Simulation summary

At the r2SCAN+rVV10 level, the reaction O-VCl3* + NH3 → O-VCl2(NH2)* + HCl (co-reactant's ligand exchange; following O-H* + VCl4 → O-VCl3* + HCl; the grafted V is bonded to one O and one OH of the surface) on OH-terminated α-cristobalite SiO2(101), 4.9 single SiOH/nm² (in-plane supercell area 1.63 nm²) shows a new V-N bond length in the product of 1.80 Å and a new H-O bond length in the product of 0.97 Å.